Calculated properties

reaction MoO2(acac)2(g) + 6 SiH4(g) → Mo(s) + 2 CH2CCHCCH(g) + 6 SiO(g) + 15 H2(g), acac: acetylacetonate by RPBE//rev-vdW-DF2 (remark: this method missed its lab check, putting depositions too far uphill) → electronic reaction energy 15.17 eV, reaction free energy with each gas at 1 bar (200 °C) 3.15 eV, reaction free energy with each gas at 1 bar (300 °C) 0.97 eV, reaction free energy with each gas at 1 bar (400 °C) -1.23 eV